According to DFT (PBEsol), SnPbGe2 (space group #115) has a unit-cell edge length a of 4.389 Å, a lattice parameter c of 6.210 Å, a D_calc of 6.540 g/cm3, a mean nearest-neighbour (NN) spacing of 2.675 Å, a minimum distance from Pb to its nearest neighbors of 2.715 Å and a maximum first-shell bond length around lead of 2.715 Å.
At the DFT (r2SCAN) level, LaScBr4Cl2 (space group Pm) (+1.5% uniaxial strain along [001]) shows a unit-cell edge length a of 8.572 Å, a unit-cell edge length b of 3.779 Å, a lattice parameter c of 8.888 Å, a D_calc of 3.713 g/cm3, a mean nearest-neighbour (NN) spacing of 2.789 Å and a minimum distance from La to its nearest neighbors of 2.805 Å.
According to DFT (PBE), Zn3S2Se (space group #156) has a unit-cell edge length a of 3.919 Å, a lattice parameter c of 9.607 Å, a D_calc of 4.409 g/cm3, a mean nearest-neighbour (NN) spacing of 2.375 Å, a minimum distance from Se to its nearest neighbors of 2.440 Å and a maximum first-shell bond length around selenium of 2.481 Å.
At the PBE+D3(BJ) level, ZrTe2 (space group P-3m1) shows a unit-cell edge length a of 3.876 Å, a lattice parameter c of 6.541 Å, a D_calc of 6.762 g/cm3, a mean nearest-neighbour (NN) spacing of 2.887 Å and a minimum distance from Zr to any other atom of 2.887 Å. Measurements on it find a = 3.95, c = 6.63 Å (octahedral coordination) and a density of 6.38 g/cm³.
At the DFT (PBEsol) level, TaNbO5 (space group #31) ((010) in-plane biaxial strain of +1.5%) shows a unit-cell edge length a of 3.891 Å, a unit-cell edge length b of 3.872 Å, a lattice parameter c of 13.15 Å, a D_calc of 5.931 g/cm3, a mean nearest-neighbour (NN) spacing of 1.908 Å and a minimum distance from Nb to its nearest neighbors of 1.821 Å.
According to PBE+U, BaNi2P2O8 (space group #148) has a unit-cell edge length a of 4.849 Å and a lattice parameter c of 23.64 Å. In experiments on it, a = 4.81, c = 23.22 Å (4.2 K).
At the DFT (r2SCAN) level, MgCd2S3 (space group #36) shows a unit-cell edge length a of 4.118 Å, a unit-cell edge length b of 21.36 Å, a lattice parameter c of 6.672 Å, a D_calc of 3.909 g/cm3 and a mean nearest-neighbour (NN) spacing of 2.481 Å.
At the DFT (PBEsol) level, Ga2AlN3 (space group #44) shows a unit-cell edge length a of 3.153 Å, a unit-cell edge length b of 9.456 Å, a lattice parameter c of 4.452 Å, a D_calc of 5.215 g/cm3 and a mean nearest-neighbour (NN) spacing of 1.909 Å.
At the DFT (PBEsol) level, CdZnTe2 (space group P3m1) (+0.75% uniaxial strain along [11-20]) shows a unit-cell edge length a of 4.408 Å, a lattice parameter c of 7.292 Å, a D_calc of 5.830 g/cm3, a mean nearest-neighbour (NN) spacing of 2.673 Å, a minimum distance from Te to its nearest neighbors of 2.629 Å and a maximum first-shell bond length around tellurium of 2.791 Å.
At the DFT (PBE) level, TaNb6N7 (space group #166) shows a unit-cell edge length a of 3.128 Å, a lattice parameter c of 53.57 Å, a D_calc of 9.180 g/cm3 and a mean nearest-neighbour (NN) spacing of 2.203 Å.
According to PBE+D3(BJ), ordered SnS1.5Se0.5 (space group #11) has a unit-cell edge length a of 6.421 Å, a unit-cell edge length b of 3.713 Å, a lattice parameter c of 11.73 Å, a D_calc of 4.901 g/cm3, a mean nearest-neighbour (NN) spacing of 2.607 Å and an interaxial angle β in the conventional cell of 90.06 deg.
According to rev-vdW-DF2, SnReS2Se2 (space group P3m1) has a unit-cell edge length a of 3.613 Å, a lattice parameter c of 11.70 Å, a D_calc of 6.618 g/cm3 and a mean nearest-neighbour (NN) spacing of 2.539 Å.
At the r2SCAN+rVV10 level, ordered GeSe0.75Te0.25 (space group #6) ((001) in-plane biaxial strain of -3.6%) shows a unit-cell edge length a of 4.418 Å, a unit-cell edge length b of 3.752 Å, a lattice parameter c of 11.39 Å, a D_calc of 5.763 g/cm3, a mean nearest-neighbour (NN) spacing of 2.560 Å and a minimum distance from Te to its nearest neighbors of 2.687 Å.
According to DFT (PBE), ordered Zr0.25Ti0.75Si2 (space group #21) has a unit-cell edge length a of 8.392 Å, a unit-cell edge length b of 8.680 Å, a lattice parameter c of 4.883 Å, a D_calc of 4.291 g/cm3, a mean nearest-neighbour (NN) spacing of 2.560 Å and a minimum distance from Ti to its nearest neighbors of 2.546 Å.
According to PBE+U, Li3CrFe2O6 (space group #12) has a unit-cell edge length a of 12.98 Å, a unit-cell edge length b of 2.973 Å, a lattice parameter c of 5.958 Å and an interaxial angle β in the conventional cell of 103.5 deg.
At the DFT (PBEsol) level, K3TaNb2O9 (space group P4mm) (+2% uniaxial strain along [110]) shows a unit-cell edge length a of 4.004 Å, a lattice parameter c of 12.02 Å, a D_calc of 5.413 g/cm3, a mean nearest-neighbour (NN) spacing of 2.122 Å, a minimum distance from Nb to its nearest neighbors of 1.900 Å and a maximum first-shell bond length around niobium of 2.104 Å.
At the DFT (PBE) level, AgCu2Sn (space group Fm-3m) (+4.5% biaxial strain in the (111) plane) shows a unit-cell edge length a of 6.523 Å, a D_calc of 8.492 g/cm3, a mean nearest-neighbour (NN) spacing of 2.685 Å, a minimum distance from Sn to its nearest neighbors of 2.677 Å, a maximum first-shell bond length around tin of 2.872 Å and an out-of-plane strain normal to (111) of -2.621 %.
At the r2SCAN+D3(BJ) level, Nb2WMoSe8 (space group #25) shows a unit-cell edge length a of 3.384 Å, a unit-cell edge length b of 12.85 Å, a lattice parameter c of 5.858 Å, a D_calc of 7.152 g/cm3, a mean nearest-neighbour (NN) spacing of 2.544 Å and a minimum distance from W to its nearest neighbors of 2.526 Å.
At the DFT (PBE) level, Fe2Co2PdPtMnNi (space group R3m) (at 12 GPa) shows a unit-cell edge length a of 2.580 Å, a lattice parameter c of 49.33 Å, a D_calc of 11.29 g/cm3, a mean nearest-neighbour (NN) spacing of 2.470 Å, a minimum distance from Pd to its nearest neighbors of 2.580 Å and a maximum first-shell bond length around palladium of 2.632 Å.
At the PBE+U level, CoTiVO4 (space group #74) shows a unit-cell edge length a of 6.011 Å, a unit-cell edge length b of 6.024 Å and a lattice parameter c of 8.629 Å.
According to DFT (PBEsol), PtCu4Al2 (space group #160) has a unit-cell edge length a of 2.704 Å, a lattice parameter c of 43.65 Å, a D_calc of 9.071 g/cm3, a mean nearest-neighbour (NN) spacing of 2.536 Å, a minimum distance from Pt to its nearest neighbors of 2.638 Å and a maximum first-shell bond length around platinum of 2.704 Å.
At the DFT (PBEsol) level, Ni6AuCu2Sn3 (space group #71) shows a unit-cell edge length a of 4.021 Å, a unit-cell edge length b of 6.576 Å, a lattice parameter c of 12.08 Å, a D_calc of 10.73 g/cm3, a mean nearest-neighbour (NN) spacing of 2.546 Å and a minimum distance from Cu to its nearest neighbors of 2.553 Å.
At the DFT (PBEsol) level, Ba2HfZrN4 (space group #99) shows a unit-cell edge length a of 4.127 Å, a lattice parameter c of 8.358 Å, a D_calc of 7.005 g/cm3 and a mean nearest-neighbour (NN) spacing of 2.223 Å.
At the PBE+U level, Sr4RuCrO8 (space group #65) shows a unit-cell edge length a of 5.529 Å, a unit-cell edge length b of 12.73 Å and a lattice parameter c of 5.529 Å.